Computed values

PET-OMat-S+D3(BJ) (machine-learned potential) predicts that a Pt substitutional on Sb (Pt_Sb) (site 3 of 3) in SbTe in P-3m1 (1 in 18) has an energy of substitution of -0.25 eV.
HISS+SOC gives a 2D form of NbSiSe in P4/nmm (1 layer) a near-Fermi-level density of states (DOS, window half-width ≈ 0.2 eV) of 0.273 states/eV per atom.